Simulation summary

At the DFT (r2SCAN) level, Ag$_2$Ca$_3$O$_{14}$Si$_4$ (C2/c, no. 15) shows a volume per atom of 12.5 Å3/atom.

At the DFT (r2SCAN) level, As$_2$AuLa$_2$O (C2/m, no. 12) shows a volume per atom of 22.4 Å3/atom.

According to DFT (r2SCAN), AlPd$_3$Zn$_2$Zr$_3$ (Amm2, no. 38) has a volume per atom of 17.4 Å3/atom.

According to DFT (r2SCAN), Bi$_2$GeMnS$_6$ (R3, no. 146) has a volume per atom of 22.5 Å3/atom.

According to r2SCAN+rVV10, Br$_6$KNbRb (P$\bar{3}$1c, no. 163) has a volume per atom of 37.2 Å3/atom.

According to DFT (r2SCAN), MoNb$_2$ (I4/mmm, no. 139) has a volume per atom of 17.1 Å3/atom.

At the r2SCAN+rVV10 level, K$_3$Te$_6$TlU$_2$ (C2/m, no. 12) shows a volume per atom of 37.2 Å3/atom.

According to r2SCAN+rVV10, BiIn$_4$Te$_3$ (I4/mmm, no. 139) has a volume per atom of 29.7 Å3/atom.

At the DFT (r2SCAN) level, VWAl (P3m1) shows a volume per atom of 14.7 Å3/atom.

According to DFT (r2SCAN), Ba$_{2}$PrRuO$_{6}$ (C2/m) has a volume per atom of 15.6 Å3/atom.

At the DFT (r2SCAN) level, Ga$_2$Ru$_3$W (P4/mmm, no. 123) shows a volume per atom of 13.9 Å3/atom.

According to DFT (r2SCAN), FeGe$_2$Ni$_9$ (P4/mmm, no. 123) has a volume per atom of 11.0 Å3/atom.